Computed values

Calculations on monoclinic ordered K0.5Li0.5BeH3 (space group C2, monoclinic) (compare: mixture) with BEEF-vdW yield a DFT formation energy E_form (BEEF-vdW) of -0.248 eV per atom, a Bayesian error estimate for the energy of formation (BEEF-vdW) of 0.149 eV per atom, an uncertainty in the energy above the competing-phase mixture of 5 meV per atom and a fraction of the ensemble in which it is lower in energy than the mixture of competing phases of 100 %. With BEEF-vdW, we obtain for tetragonal Ba2Nb3O9 (space group P4/mmm, tetragonal) (compare: mixture) a DFT formation energy E_form (BEEF-vdW) of -2.850 eV per atom, a Bayesian error estimate for the energy of formation (BEEF-vdW) of 0.286 eV per atom, an uncertainty in the energy above the competing-phase mixture of 9 meV per atom and a fraction of the ensemble in which it is lower in energy than the mixture of competing phases of 0.0 %. Calculations on tetragonal NaAlSi3O8 (space group P-4, tetragonal) (compare: structure) with BEEF-vdW yield a DFT formation energy E_form (BEEF-vdW) of -2.771 eV per atom, a Bayesian error estimate for the energy of formation (BEEF-vdW) of 0.243 eV per atom, an ensemble spread of the energy difference from the lower-energy structure in the trial report of 6 meV per atom and a percentage of ensemble members favoring it over the trial's reported lower-energy structure of 0.0 %. In experiments on NaAlSi3O8 (low albite, P-1), the formation enthalpy is -3935.1 kJ/mol (298 K, from the elements, adjusted for consistency with phase equilibria). Calculations on B82-Zr2Al (compare: elements) with BEEF-vdW yield a DFT formation energy E_form (BEEF-vdW) of -0.363 eV per atom and a Bayesian error estimate for the energy of formation (BEEF-vdW) of 0.015 eV per atom. With BEEF-vdW, we obtain for Be3Ga2B2S9 (space group P1) (compare: mixture) a DFT formation energy E_form (BEEF-vdW) of -0.717 eV per atom, a Bayesian error estimate for the energy of formation (BEEF-vdW) of 0.120 eV per atom, an uncertainty in the energy above the competing-phase mixture of 24 meV per atom and a fraction of the ensemble in which it is lower in energy than the mixture of competing phases of 2 %. With BEEF-vdW, we obtain for tetragonal KCu4S3 (space group P4/mmm, tetragonal) (compare: mixture) a DFT formation energy E_form (BEEF-vdW) of -0.411 eV per atom, a Bayesian error estimate for the energy of formation (BEEF-vdW) of 0.096 eV per atom, an uncertainty in the energy above the competing-phase mixture of 26 meV per atom and a fraction of the ensemble in which it is lower in energy than the mixture of competing phases of 9 %. Calculations on tetragonal CaSiN2 (space group I-42d, tetragonal) (compare: elements) with BEEF-vdW yield a DFT formation energy E_form (BEEF-vdW) of -1.203 eV per atom and a Bayesian error estimate for the energy of formation (BEEF-vdW) of 0.210 eV per atom. With BEEF-vdW, we obtain for LiAlH4 (space group P21/c) (compare: mixture) a DFT formation energy E_form (BEEF-vdW) of -0.164 eV per atom, a Bayesian error estimate for the energy of formation (BEEF-vdW) of 0.160 eV per atom, a BEEF-vdW decomposition energy ΔE_d (compound minus competing-phase mixture) of -6 meV per atom, an uncertainty in the energy above the competing-phase mixture of 4 meV per atom and a fraction of the ensemble in which it is lower in energy than the mixture of competing phases of 92 %. Experiment gives LiAlH4 (monoclinic, P21/c) a formation enthalpy of -117 kJ/mol (298.15 K).